DFT results

Crystal  Space group  System  Method  Remark  Result
LaIr2  Fd-3m  -1.2% uniaxial strain along [110]  DFT (PBEsol)  -  density of states N(E) averaged over approximately EF ± 0.2 eV 0.539 states/eV per atom; total energy per atom referenced to zero strain 1.844 meV atom⁻¹; applied uniaxial stress (σ > 0 for tension) -2.507 GPa
MnFe3Co2Ni2  Fmmm  +2% biaxial strain in the (001) plane  DFT (PBE)  doubtful  density of states N(E) averaged over approximately EF ± 0.2 eV 0.977 states/eV per atom; spin polarization near the Fermi level -65.44 %; highest spin moment of any atom 3.137 μB; total energy per atom referenced to zero strain 7.386 meV atom⁻¹